First-principles data

Task: estimate the HSE06 (partly with r2SCAN force constants) + T-matrix and Boltzmann transport result for interstitial O (O_i) in zinc-blende BAs (neutral, 1e20 defects/cm³) (remark: the same calculation in r2SCAN missed its lab check; from a small supercell, whose images affect the defect strongly; rough, as an atom is too loosely held to be harmonic).
Answer: mean phonon-defect scattering rate (1.5 THz) 45 ns⁻¹, mean phonon-defect scattering rate (2 THz) 0.64 ns⁻¹, mean phonon-defect scattering rate (3 THz) 2.2 ns⁻¹, mean phonon-defect scattering rate (4 THz) 20 ns⁻¹, mean phonon-defect scattering rate (6 THz) 41 ns⁻¹ and mean phonon-defect scattering rate (8 THz) 34 ns⁻¹

Q: What does PBEsol (partly with r2SCAN force constants) + T-matrix and Boltzmann transport give for a Mg atom occupying a Ga lattice site (MgGa) in GaInZnO4 [R3m, #160] (ordered model, charge -1, no free-carrier scattering, 1e20 defects/cm³) (remark: the same calculation in r2SCAN missed its lab check on dopants that give free carriers; the defect's scattering is probably a little low; the real, disordered material conducts heat much less well)?
A: The mean phonon-defect scattering rate (0.5 THz) is 0.0060 ns⁻¹, the mean phonon-defect scattering rate (1 THz) is 0.086 ns⁻¹, the mean phonon-defect scattering rate (1.5 THz) is 0.40 ns⁻¹, the mean phonon-defect scattering rate (2 THz) is 1.2 ns⁻¹, the mean phonon-defect scattering rate (3 THz) is 6.9 ns⁻¹ and the mean phonon-defect scattering rate (4 THz) is 15 ns⁻¹.